Simulation summary

Formula & Space group & Case & Method & Electron band mass [m0] \\
\hline
CAuClSe & Cmcm & -1.5% biaxial strain in the (010) plane, other dimensions held & r2SCAN+rVV10 & 0.82 \\